Simulation summary

- SrNbNO2 (space group I4cm), -0.5% uniaxial strain along [110]: hybrid DFT (HSE06) volume 13 Å³/atom
- orthorhombic NbMoRuPt (space group Pmmm, #47): PET-MAD-S 1.6 (machine-learned potential) bulk modulus 253 GPa
- cubic Ba₂RuInO₆ (space group Fm3̄m, #225): AM05 (remark: not the ground state) largest spin moment on one atom 1.821 μB
- orthorhombic ordered Mg₀.₂₅Cd₀.₂₅Zn₀.₅O (space group Amm2, #38): PET-OMAD-S (machine-learned potential) shear modulus (Hill average) 27.32 GPa, Young's modulus (Hill average) 75.83 GPa, Poisson's ratio (Hill average) 0.388, longitudinal speed of sound in a polycrystal 5.395 km/s, transverse speed of sound in a polycrystal 2.308 km/s, elastic Debye temperature 326.8 K
- monoclinic Tl₂HfBr₂I₄ (space group C2/m, #12): GLLB-SC mean electron mass 1.12 m_e
- tetragonal ordered BeSe₀.₄Te₀.₆ (space group I4̄m2, #119), P = 3 GPa: MGGAC calculated band gap 2.8 eV
- tetragonal LaRhGa₅ (space group P4/mmm, #123): PET-OMAD-S (machine-learned potential) bulk modulus 86 GPa
- Sr2BiSbO6 (space group R-3), at 2 GPa: r2SCAN+SOC volume 15 Å³/atom